Task: estimate the HSE06 on r2SCAN geometries result for an ordered alloy with Mg substituting for 1 of 16 Si atoms in elemental silicon in Fd-3m (Si15Mg (F-43m), uncharged cell, stretched in the [111] direction with all other strains free to relax) (remark: not checked against measurements; a rough estimate, from a coarse k-mesh; earlier instabilities weren't tested).
Answer: ideal tensile strength (ITS) estimate at the critical strain from r2SCAN 16.3 GPa

Q: What does r2SCAN+rVV10 give for RuO4 adsorbed on β-Si3N4(0001) surface with OH and NH densities of 6.0 and 6.0 nm⁻², respectively (lateral cell area: 1.50 nm²) (remark: the slab has a lower form)?
A: The change in surface dipole moment per simulation cell upon adsorption (positive when its positive end faces outward) is 0.06 e Å, the zero-point energy (ZPE) contribution to the adsorption energy is 0.02 eV and the harmonic adsorption entropy at 250 °C and 1 bar is -140 J/(mol K).

Task: estimate the HSE06 result for complex of Ti_Mo and a nearby H adatom in unsupported monolayer 2H-MoSe2 (remark: the same atoms are lower as another defect; such sites, shapes and spins missed their lab check).
Answer: overall spin moment when the charge is 0 1 Bohr magnetons, Ti–H bond length to the nearest neighbor (q = 0) 1.92 Å, net Bader charge of Ti in the 0 charge state 1.58 e, H–Se bond length to the nearest neighbor (q = 0) 1.58 Å, net Bader charge of H in the 0 charge state -0.08 e and overall spin moment when the charge is -1 0.0 Bohr magnetons

Task: estimate the detailed balance with unit sticking on r2SCAN+rVV10//rev-vdW-DF2 result for the Rh(C2H4)2(acac)/Rh(211) adsorption system (acac: acetylacetonate) (remark: the same calculation in rev-vdW-DF2 missed its lab check on binding energies; the slab's lower magnetic state isn't used).
Answer: lg(k_des/s⁻¹) at T = 200 °C -16.5, lg(k_des/s⁻¹) at T = 300 °C -10.2 and lg(k_des/s⁻¹) at T = 400 °C -5.9

Task: estimate the r2SCAN result for an O atom (bonded to 3 In; 3.30 Å from the defect) at interstitial H (charge -1; as a hydroxyl; nearest metals Zn at 2.4 Å, Zn at 2.5 Å, Zn at 2.6 Å, In at 2.6 Å and Ga at 2.8 Å) in amorphous InGaZnO4 (remark: such values missed their lab check; a learned potential made the glass; it may ionize in a larger cell; metals trap two of the electrons, and in HSE06 such forms are almost never as stable as charge +1).
Answer: ¹⁷O quadrupole coupling C_Q (eQV_zz/h) 4.39 MHz and asymmetry ηQ of the quadrupole coupling tensor 0.39

Task: estimate the TASK result for oxygen vacancy (V_O) in the vicinity of the Al2O3/Al0.25Ga0.75N(0001) interface (amorphous Al2O3 on Al0.25Ga0.75N(000-1) (N face), interface no. 2, 1.1 Å from the interface into the Al2O3, site with 3 Al nearest neighbours) (remark: one site in one model; a metastable level in HSE06; a nearby site is lower; a lower state of another sort isn't counted; the defect moves or rebonds away from this site; a lower structure may be missing; the same calculation in HSE06 missed its lab check).
Answer: (+2/+1) charge transition level above the VBM of Al0.25Ga0.75N 1.03 eV

Q: What does r2SCAN give for grain-boundary Si in fcc Cu (Σ17 symmetric tilt, (410) plane, [001] axis) (replacing the least crowded copper atom, one solute atom for every 0.79 nm²) (remark: this method missed its lab check)?
A: The solute segregation energy, referenced to a substitutional site in bulk Cu (negative values favour segregation) is 0.31 eV.

Task: estimate the r2SCAN-D4//ωB97X-D3(BJ) result for the gas-phase dipolar dissociation e⁻ + W(CO)5(N2) → W(CO)5⁻ + N2⁺ + e⁻ (remark: not checked against measurements).
Answer: reaction threshold energy from thermochemistry at 0 K 14.30 eV

Task: estimate the r2SCAN result for interstitial O in amorphous In2O3 (at a site where it rests at charge 0 as a peroxide ion, with O bonded to In at 2.13 Å, and O bonded to In at 2.11 Å, In at 2.17 Å) (remark: a learned potential made the glass; not checked against measurements, and a related check on crystals missed; one site in one model; includes a lasting rearrangement of the glass).
Answer: transition level (0/2-) above Ev 0.53 eV

Q: What does harmonic transition-state theory on r2SCAN+rVV10//rev-vdW-DF2 give for CH3C(CH2)N* → CH3C(CH)N* + H* on Mo(321) (remark: the same calculation in rev-vdW-DF2 missed its lab check on barriers)?
A: The log10 k_fwd (s⁻¹) at 200 °C is 9.1, the log10 k_fwd (s⁻¹) at 300 °C is 9.9, the log10 k_fwd (s⁻¹) at 400 °C is 10.5 and the log10 of the reverse rate constant in s⁻¹ at 300 °C, per site at unit coverages is 3.1.

Task: estimate the RPBE//rev-vdW-DF2 result for the reaction IrCl(CO)3(g) + Al(CH3)2Cl(g) + 1/2 H2(g) → Ir(s) + Al(CH3)Cl2(g) + 3 CO(g) + CH4(g) (remark: this method missed its lab check, putting depositions too far uphill).
Answer: reaction energy without zero-point or thermal corrections 0.36 eV, free energy change of the reaction at 200 °C, 1 bar of each gas -1.23 eV, free energy change of the reaction at 300 °C, 1 bar of each gas -1.54 eV and free energy change of the reaction at 400 °C, 1 bar of each gas -1.85 eV

Q: What does r2SCAN-D4//ωB97X-D3(BJ) give for the gas-phase dissociative ionization e⁻ + TaH2F3 → TaHF3⁺ + H + 2 e⁻ (remark: not checked against measurements)?
A: The reaction threshold energy from thermochemistry at 0 K is 10.43 eV.

Task: estimate the r2SCAN+rVV10 on rev-vdW-DF2 geometries result for an ordered monolayer of the phosphonic acid C8H19O3P (R-PO(OH)2 → RPO3H* + ½ H2, R = octyl) on bare Ta(110) (4.35 molecules per nm², 1 per cell) (remark: this kind of calculation missed its lab check; such changes were mostly too negative).
Answer: overlayer-induced change in work function ΔW -2.68 eV

Q: What does r2SCAN give for a Zn atom (bonded to 4 O; 3.67 Å from the defect) at interstitial H (charge -1; as H on metal; nearest metals In at 1.9 Å, In at 1.9 Å, In at 3.0 Å, In at 3.1 Å and In at 3.4 Å) in amorphous In-Zn oxide (In:Zn = 2:1) (remark: not checked against measurements; a learned potential made the glass; the structure isn't a minimum in HSE06; usually not the lowest form at this charge; without the cell's charged background, about 0.2 eV higher per unit of positive charge; with the core hole its sign may differ)?
A: The initial-state zinc 1s core-electron binding energy minus its mean value in the film without defects is -0.18 eV and the change in the atom's initial-state Zn 1s binding energy on introducing the defect is -0.05 eV.

Q: What does B2GP-PLYP-D3(BJ)//ωB97X-D3(BJ) give for the gas-phase dissociative ionization e⁻ + ZnMe(NHtBu) → ZnMe + NHtBu⁺ (rearranged) + 2 e⁻ (remark: not checked against measurements)?
A: The reaction threshold energy from thermochemistry at 0 K is 8.30 eV.

Q: What does rev-vdW-DF2 give for the reaction Ni(dmap)* + H* → Ni* + Hdmap* on Ni-terminated δ-Ni2Si(100) (axes b < a < c) (Hdmap: 1-dimethylamino-2-propanol, dmap: 1-dimethylamino-2-propoxide) (remark: this method missed its lab check; the saddle is only one stage's, and another may be higher; DFT didn't follow the whole path)?
A: The activation barrier from reactants adsorbed at infinite separation is 1.31 eV.

Task: estimate the transition-state theory on rev-vdW-DF2//r2SCAN+rVV10 result for the reaction OctPO3H2 → C8H18O3P* + H* (by O-H scission; OctPO3H2 = octylphosphonic acid) on clean (110) facet of W (in-plane cell area 1.48 nm², pressure of the gas 10 Pa) (remark: this method missed its lab check on sticking probabilities; crowded by its periodic images).
Answer: log10 of the site-normalised net rate (s⁻¹) at 150 °C, parallel reactions not considered 4.3, log10 of the site-normalised net rate (s⁻¹) at 250 °C, parallel reactions not considered 4.2, log10 of the site-normalised net rate (s⁻¹) at 350 °C, parallel reactions not considered 4.2 and log10 of the site-normalised net rate (s⁻¹) at 450 °C, parallel reactions not considered 4.1

Task: estimate the r2SCAN on r2SCAN+rVV10 geometries result for an unsupported 8-cation-layer (101) slab cleaved from ferroelectric o-HfO2 (Pca21) (polar axis along c, 2 O per surface replaced by 2 F each, per 36 Å² cell) (remark: not checked against measurements; it may have no barrier to the lower form; only metastable).
Answer: vacuum level of the positively polarized surface relative to the negatively polarized surface -1.64 eV

Q: What does scalar-relativistic PBE0 give for a two-atom system of uncharged Li and Re in free space (lowest-energy state found, zero impact parameter, as a function of c.m. collision energy) (remark: not checked against measurements)?
A: The minimum internuclear distance at a collision energy of 300 eV is 0.534 Å, the minimum internuclear distance at a collision energy of 1000 eV is 0.3502 Å and the minimum internuclear distance at a collision energy of 3000 eV is 0.2198 Å.

Q: What does HSE06-D3(BJ)//r2SCAN+rVV10 give for the etch step *InCl2 + Cl2(g) → *InCl2-Cl + Cl (on 1 As and 1 In) (Cl2 splitting its Cl-Cl bond; once the site has reacted with 2 Cl2) on clean (110) surface of In0.5Ga0.5As (lateral cell area of 1.46 nm²) (remark: not checked against measurements; a barrierless path may exist; a lower path may exist; a surface atom is also pulled from its site; the alloy is an ordered stand-in; the saddle may be that of another motion)?
A: The E_act relative to an intermediate state is 0.43 eV, the TS energy relative to separated reactants is -0.38 eV and the maximum energy climb along the reaction path, from any state to a later one is 0.43 eV.

Task: estimate the ωB97M(2)//PBE0-D3(BJ) result for the gas-phase reaction NbF3 → NbF2 + F (remark: not checked against measurements; a ground state's spin is unsure).
Answer: heat of reaction, ΔH, at 298 K 547.6 kJ/mol

Task: estimate the binary-encounter-Bethe (BEB) theory on Hartree-Fock orbitals with an ωB97M-V threshold result for gaseous BBr2(SH) (name: dibromo(sulfanyl)borane) (remark: not checked against measurements).
Answer: total electron-impact ionization cross section at 12 eV 0.425 Å², total electron-impact ionization cross section at 15 eV 2.27 Å², total electron-impact ionization cross section at 20 eV 5.61 Å², total electron-impact ionization cross section at 30 eV 9.73 Å², total electron-impact ionization cross section at 50 eV 12.7 Å² and total electron-impact ionization cross section at 70 eV 12.9 Å²

Task: estimate the PBEsol result for the B_i defect in copper dialuminide in I4/mcm (remark: not checked against measurements).
Answer: E_f − E_f,min for B sites, Cu-rich limit bounded by zero native defect formation energy 0.00 eV, E_f − E_f,min for B sites, Al-rich limit bounded by zero native defect formation energy 0.28 eV and defect formation energy relative to the lowest-energy B site, with chemical potentials halfway between their extremes 0.00 eV

Q: What does r2SCAN+rVV10 give for Zr-substitutional Re in freestanding ML 1T-ZrSe2?
A: The stable charge state at midgap Fermi level is 0.00 e.

Q: What does rev-vdW-DF2 on r2SCAN+rVV10 geometries give for the reaction Na-O + H2O → Na-OH + H-O of one molecule with one Na-O bond in Na2Si2O5 glass (typical-bond average, N = 3) (remark: barely checked against measurements; a learned potential made the glass; probably about 0.2 eV too low, to judge by coupled cluster on molecules; the search is unsure in glasses with a metal; many such bonds gave no path; at some sites the attacked bond doesn't fully break)?
A: The transition-state energy relative to the gas-phase molecule and pristine glass is 0.74 eV.

Task: estimate the RPBE//rev-vdW-DF2 result for the reaction Al(CH3CH(CH2)CH3)3Cl* + ScCl2* → Al(CH3CH(CH2)CH3)2Cl* + Sc(CH3CH(CH2)CH3)Cl2* on Al/Sc-terminated Al3Sc(111) (remark: the saddle is only one stage's, and another may be higher; DFT didn't follow the whole path).
Answer: activation barrier from reactants adsorbed at infinite separation 0.40 eV

Task: estimate the DD-RSH-CAM result for the Si_N defect in ordered Ga0.125Al0.875N in Cm (ordered alloy, lattice site 2a, coordination shell Al ×3, Ga ×1 at avg. 1.91 Å) (remark: this charge state isn't settled).
Answer: nearest-neighbor Si-Al distance (charge state +1) 2.27 Å, off-center distance of the Si dopant, charge state +1 0.09 Å, nearest-neighbor Si-Al distance (charge state 0) 2.22 Å, off-center distance of the Si dopant, charge state 0 0.10 Å, nearest-neighbor Si-Al distance (charge state -1) 2.20 Å and off-center distance of the Si dopant, charge state -1 0.03 Å

Task: estimate the ωB97M-V/SMD//B3LYP-D4 result for the cleavage of the Sn–O bond by aqueous F⁻ in the Sn(OH)3-OSn(OH)3 cluster model of SnO2 (with 4 extra explicit water molecules and 1 M etchant, route where the new group first attaches to the metal) (remark: this method missed its lab check; includes the metal's uptake of water; the metal may hold too few waters; forms with a further bridge, which can be much lower, were left out).
Answer: ΔG of the product complex vs. separated reactants (25 °C) -84.7 kJ/mol

Q: What does LAK on r2SCAN geometries give for an O atom (bonded to 2 In and 1 Ga; to 2 In, 1 Ga and 1 Zn without the defect; 3.91 Å from the defect) at interstitial H (charge +1; as a hydroxyl; nearest metals Ga at 2.3 Å, In at 2.4 Å, Ga at 2.5 Å, Ga at 2.8 Å and In at 3.0 Å) in amorphous In-Ga-Zn oxide (In:Ga:Zn = 2:1:1) (remark: such values missed their lab check; a learned potential made the glass)?
A: The ¹⁷O quadrupole coupling C_Q (eQV_zz/h) is 5.09 MHz.

Q: What does rev-vdW-DF2//r2SCAN+rVV10 give for H2 adsorbed on O-bound tris(dimethylamido)molybdenum fragment from the reaction of Mo(NMe2)4 with surface O-H (byproduct HNMe2) on amorphous Al2O3 having 7.2 OH per nm² (lateral cell area: 1.11 nm²) (remark: not checked against measurements; a structure isn't fully relaxed; its electronic state is in doubt; one patch of a glass that a learned potential made; the precursor's own reaction is doubtful; the slab has a lower form)?
A: The molecular ΔE_ads (negative for binding) is 0.03 eV.

Q: What does unimolecular rate theory on r2SCAN-D4//PBE0-D3(BJ) give for gaseous Mo((CH3)3CN)2(N(CH3)2)2 (10 Pa mixed with 100 Pa of N2) (remark: the same calculation in ωB97M-V missed its lab check on main-group rates)?
A: The log10(k_tot/s⁻¹) for one-step unimolecular decomposition at 100 °C is -11.9, the log10(k_tot/s⁻¹) for one-step unimolecular decomposition at 200 °C is -5.2, the log10(k_tot/s⁻¹) for one-step unimolecular decomposition at 300 °C is -1.6, the log10(k_tot/s⁻¹) for one-step unimolecular decomposition at 400 °C is 1.5 and the onset temperature of one-step unimolecular decomposition, criterion k_tot = 0.01 s⁻¹ is 285 °C.

Q: What does r2SCAN give for F-decorated O vacancy near the interface of amorphous SiO2 on amorphous InGaZnO4 (interface model 2) (at a depth of 2.3 Å in amorphous InGaZnO4 from interface 1) (remark: one site in one model; the defect moves or rebonds away from this site; an unsure charge correction; a lower structure may be missing; not checked against measurements)?
A: The Eb(F) referenced to F interstitial 7.0 Å inside a-InGaZnO4, bound > 0, EF = EV of a-InGaZnO4 is 0.10 eV, the E_bind (> 0 if bound) relative to interstitial F 7.0 Å into amorphous InGaZnO4, EF at mid-gap (a-InGaZnO4) is 0.64 eV and the Eb (positive if bound) vs. interstitial F 7.0 Å into amorphous InGaZnO4, EF at the conduction band minimum of amorphous InGaZnO4 is 0.64 eV.